Simulation summary

When the reaction O-AlMe(OiPr)* + H2O → O-Al(OH)(OiPr)* + CH4 (co-reactant's ligand exchange; following O-H* + AlMe2(OiPr) → O-AlMe(OiPr)* + CH4; the grafted Al is bonded to one O and one OH of the surface) on hydroxylated monoclinic HfO2(-111) surface with terminal and bridging OH densities of 2.3 and 2.3 nm⁻², respectively (periodic surface cell, 1.31 nm²) is calculated with r2SCAN+rVV10, the ZPE shift of the forward reaction barrier, from the adsorbed state is -0.11 eV, the zero-point energy correction to the transition-state energy relative to the separated reactants is 0.01 eV, the ZPE contribution to the adsorption energy of the precursor state before reaction is 0.12 eV and the zero-point correction to ΔE_rxn, from the separated reactants to the separated products is 0.04 eV.
We ran r²SCAN on Mo-site Co at the commensurate tetragonal MoSi2(110)/TiN(111) heterointerface, Ti-terminated on the TiN side (most stable solute position, Γ = 1/0.71 atoms/nm², 4:9 interface supercell, twisted by 0.1°, TiN lattice strained 0.9% and 0.6%) (remark: an idealized interface, with no sites tried inside the TiN) and found that its d_min(Co-Si) at the Co solute is 2.26 Å, its d_min(Co-Ti) at the Co solute is 2.58 Å, its d_min(Co-Mo) at the Co solute is 2.94 Å, its net Bader charge of the Co solute is -0.70 e, its on-site moment of the Co solute by Hirshfeld population analysis is 0.00 Bohr magnetons and its Voronoi cell volume of the Co solute is 12.2 Å³.
We ran DD-r2SCAN on an Al_{Ga}-Li_{Ga} pair in wurtzite GaN (spin magnetic moments of 2 and 1 μB in charge states 0 and -1, respectively) (remark: such values missed their lab check) and found that its vertical photoluminescence energy for electron capture at charge 0 is 2.07 eV and its Franck-Condon photoionization energy for hole release from charge 0 is 1.62 eV.
We ran optB86b-vdW on a bilayer of GaSe-type Ga2SSe (Se-Ga-Ga-S from the bottom) on SnS2 in AbC AbbA stacking (anion positions in capital letters, lowest plane first, strained to remove the lattice mismatch) (remark: not checked against measurements) and found that its absolute VBM position (referenced to the vacuum above) is -6.215 eV and its E_C − E_vac,top is -5.553 eV.
We ran r²SCAN on a Ga atom (bonded to 4 O; 3.51 Å from the defect) at interstitial H (charge -1; as H on metal; nearest metals Zn at 1.6 Å, Zn at 1.7 Å, Zn at 2.8 Å, Ga at 3.0 Å and Zn at 3.1 Å) in amorphous gallium zinc oxide with an atomic Ga:Zn ratio of 2:1 (remark: such values missed their lab check; a learned potential made the glass; usually not the lowest form at this charge) and found that its nuclear quadrupole coupling constant C_Q of ⁷¹Ga is 14.3 MHz and its η (EFG) is 0.75.
When a B_{Al}-V_{N} pair in wurtzite AlN (spin magnetic moments of 1 and 0 μB in charge states +2 and +1, respectively) is calculated with HISS, the generalized coordinate change ΔQ, charge states +2/+1 is 2.47 amu^½ Å and the maximum atomic displacement between charge states +2 and +1 is 0.36 Å.
We ran optB88-vdW//rev-vdW-DF2 on O3* → O2* + O* on Ru(0001) already carrying 5.9 × 10¹⁴ Cl adatoms/cm² (cell cross-section 1.02 nm^2) (remark: the same calculation in rev-vdW-DF2 missed its lab check on clean surfaces' barriers; an adsorbed state may be short-lived; it may split as it lands; no saddle, as the path falls straight to the products; the top lies below the separated reactants or products) and found that its activation energy along the proposed path, from the adsorbed reactant is -0.10 eV.
We ran HSE06 (relaxed in HSE06) on H_i defect in amorphous In-Mg oxide, cation ratio In:Mg = 5:1 (Fermi energy at E_C, chemical potential set by ½H2) (remark: a learned potential made the glass; the activation energy is too high, to judge by measurements on In-Ga-Zn oxides) and found that its std. dev. over samples of the combined lowest formation energy and long-range migration barrier, charge +1 is 0.16 eV.